| Formula | Symmetry | Case | Method | Remark | Result |
|---|---|---|---|---|---|
| germanium dangling bond back-bonded to three germanium atoms near the interface of HfO$_{2}$ with Ge(001) | - | 0.7 Å into the Ge from interface 2, the lower (001) face of Ge against HfO2, total charge 0, reaction: Ge• + HF → Ge-F + H | r2SCAN | one path at one site in one model; the released atom ends up bonded, not free; not checked against measurements | initial-state energy on the reaction path, measured from the bare neutral dangling bond and isolated HF -0.78 eV; ΔE$_{TS}$ vs. DB⁰ + HF(g) -0.71 eV |
| InGaZnO$_{4}$ (amorphous) | - | H atom (neighbours Zn at 1.62 Å (which has 3 O), In at 1.90 Å (5 O); nearest O at 2.70 and 2.80 Å) at interstitial H (charge -1; as H on metal; nearest metals Zn at 1.6 Å, In at 1.9 Å, Zn at 2.5 Å, Ga at 3.5 Å and Ga at 3.5 Å) | LAK on r²SCAN geometries | such values missed their lab check, which had only other elements; a learned potential made the glass; usually not the lowest form at this charge | ²H quadrupole coupling constant C_Q 0.084 MHz; quadrupolar asymmetry 0.16 |
| gaseous Co(allyl)(CO)2 | - | name: (allyl)dicarbonylcobalt | G0W0@ωB97X-D3(BJ)//ωB97X-D3(BJ) | not checked against measurements | vertical ionization energy from occupied level 1 (counted from the HOMO, degenerate levels as one) 7.1 eV; vertical ionization energy from occupied level 2 (counted from the HOMO, degenerate levels as one) 7.7 eV; vertical ionization energy from occupied level 3 (counted from the HOMO, degenerate levels as one) 8.8 eV; vertical ionization energy from occupied level 4 (counted from the HOMO, degenerate levels as one) 9.3 eV; vertical ionization energy from occupied level 5 (counted from the HOMO, degenerate levels as one) 11.6 eV; vertical ionization energy from occupied level 6 (counted from the HOMO, degenerate levels as one) 13.6 eV |
| α-quartz SiO$_{2}$(0001) with 9.7 geminal silanols per nm² after 6.3 OH per nm² were exchanged for F | - | one impact of a neutral 50 eV Ar atom, θ = 0°, impact parameters 0.42 Å to the topmost F and 1.70 Å to H 0.1 Å below the top, T = 0 K, depth z positive into the slab from the highest host atom, z < 0 above it | r²SCAN molecular dynamics | one trajectory, not a mean | distance between the projectile and the closest atom at time 29.4 fs 2.03 Å; distance between the projectile and the closest atom at time 39.9 fs 2.18 Å; distance between the projectile and the closest atom at time 95.5 fs 2.48 Å; distance between the projectile and the closest atom at time 131.1 fs 1.79 Å; distance between the projectile and the closest atom at time 157.7 fs 2.50 Å; distance between the projectile and the closest atom at time 210.6 fs 3.52 Å |
| beta-Ga2O3 | C2/m | Ca on Ga's site, on the Ga site with 6 O neighbours at a mean 2.00 Å, net spin 2 μB at charge +1 and 1 μB at charge 0, in a metastable form at charge 0 | HISS | from an extrapolated curve; such barriers missed their lab check, and real ones can be far lower | classical thermal barrier for electron capture from the 1D configuration-coordinate model, starting charge state +1 1.23 eV |
| aqueous conversion of [Sn(C2H7O7P2)(H2O)4]⁺ (roughly square pyramidal, singlet, ligand bound by 1 phosphoryl O, protonated at alcohol O and phosphoryl O ×3) to [Sn(C2H7O7P2)(H2O)3]⁺ (seesaw, singlet, ligand bound by 1 phosphoryl O, protonated at alcohol O and phosphoryl O ×3) | - | balanced by liquid water; ligand, in any protonation state: 1-hydroxyethane-1,1-diphosphonate | r²SCAN-D4/SMD//B3LYP-D4 with no outer waters | not checked against measurements | ΔG°(25 °C) -2.3 kJ mol⁻¹ |
| monoclinic hafnium oxide | P2$_{1}$/c, monoclinic | nearest-neighbor Si$_\text{Hf}$–W$_\text{Hf}$ pair, μ$_{tot}$(q = +3) = 1 μB, μ$_{tot}$(q = +2) = 0 μB | HSE06 | the same atoms are lower as another defect; from an extrapolated curve; such values missed their lab check | structural relaxation energy of the q = +3 state from the atomic positions of the q = +2 state 1.12 eV; Huang–Rhys factor for lattice relaxation after the charge-state change +2 → +3, evaluated in charge state +3 35 |
| wurtzite AlN | P63mc | Be on Al's site next to a vacancy of N, net spin 1 μB at charge +1 and 0 μB at charge 0 | HSE06 | such energies were too low in their lab check | vertical emission energy for radiative capture of an electron by the defect in charge state +1 2.64 eV; vertical defect-to-conduction-band transition energy, initial charge 0 4.94 eV; E$_{em}$^vert (h⁺ capture, initial q = 0) 0.65 eV; vertical hole photoionization energy of the defect in charge state +1 2.95 eV |
| beta-silicon nitride | - | nearest-neighbor O$_\text{N}$–v$_\text{N}$ pair, N sites with 3 Si ligands, mean bond length 1.73 Å, and 3 Si ligands, mean bond length 1.74 Å, net spin moment 0 μB when the charge is 0 and 1 μB when it is -1, metastable geometry at charge 0 | HSE06 + one-dimensional multiphonon theory | other routes probably dominate; such values missed their lab check badly, and real capture can be far faster | direct multiphonon hole capture cross-section at 300 K, charge state -1 3.1e-24 cm²; direct multiphonon hole capture cross-section at 150 K, charge state -1 1.2e-24 cm²; direct multiphonon hole capture cross-section at 450 K, charge state -1 1.4e-23 cm²; direct multiphonon hole capture coefficient at 300 K for the defect in charge state -1 3.5e-17 cm³/s; local Arrhenius activation energy of the cross-section for capturing a hole at charge -1, near 300 K 0.07 eV |
| amorphous indium-gallium oxide (2:1 In:Ga) | - | Ga atom (bonded to 4 O; 2.82 Å from the defect) at interstitial H (charge +1; as a hydroxyl; nearest metals In at 2.5 Å, Ga at 2.6 Å, In at 2.6 Å, Ga at 2.8 Å and In at 2.8 Å) | r2SCAN | such values missed their lab check; a learned potential made the glass | ⁷¹Ga quadrupole coupling constant (C_Q) 14.0 MHz; quadrupolar asymmetry 0.62 |
| In-Ga-Zn oxide (amorphous, 1:1:2 metal atomic ratio) | - | O atom (bonded to 2 In, 1 Ga and 1 Zn; 3.03 Å from the defect) at an O vacancy holding two H (charge +2; as one H on metal and a hydroxyl; the missing O was bonded to 1 In, 1 Ga and 2 Zn; nearest metals Zn at 2.0 Å, Zn at 2.0 Å, In at 2.2 Å, Ga at 2.4 Å and Zn at 3.4 Å) | r2SCAN | such values missed their lab check; a learned potential made the glass; the sign means little, as η is near 1 | oxygen-17 quadrupolar coupling C_Q 2.42 MHz; quadrupolar asymmetry 0.96 |
| the aqueous cleavage of the Si-N bond of Si(OH)F2-NHSiH3 (a cluster model of silicon nitride) by two HF | - | 3 further explicit waters, etchant at 1 mol/L, its parts already together, associative path | ωB97M-V/SMD//B3LYP-D4 | this method missed its lab check; no saddle was found, so a constrained structure stands in for it | electronic energy ΔE of the third TS (rupture of the Si–N bond) measured from the isolated reactants -57.9 kJ mol⁻¹ |
| the reaction Zr(cyclo[CCHCHCHCH])Cl3* → ZrCl3* + cyclo[CCHCHCHCH]* on Al-terminated D023-ZrAl3(110) | - | - | rev-vdW-DF2 | this method missed its lab check | activation barrier relative to the adsorbed reactant 1.48 eV |
| pristine (110) facet of Ta | - | ordered monolayer of the alcohol C8H18O (R-OH → RO* + ½ H2, R = octyl), grafting density 3.72 molecules/nm², 2 per simulation cell | rev-vdW-DF2 | this kind of calculation missed its lab check | monolayer thickness (top atom of the uncoated surface to top atom of the molecules, excluding H) 8.6 Å |
| chlorine incorporated in place of oxygen in an amorphous In-Zn-O network (In-to-Zn ratio of 5 to 1) | - | site: O, original bonds: O–In 2.04 Å, O–In 2.07 Å, O–In 2.11 Å | HSE06 | a learned potential made the glass; not checked against measurements; one site in one model; one of its charges may have a lower form; it settled at another place or with other bonds | trap depth E$_{c}$ − E$_{t}$ (+1/-1) -2.14 eV |
| gas-phase dissociative electron attachment e⁻ + ScCl2(NHtBu) → ScCl(NHtBu)⁻ (rearranged) + Cl | - | - | B2GP-PLYP-D3(BJ)//ωB97X-D3(BJ) | not checked against measurements | thermodynamic threshold energy at 0 K 4.38 eV |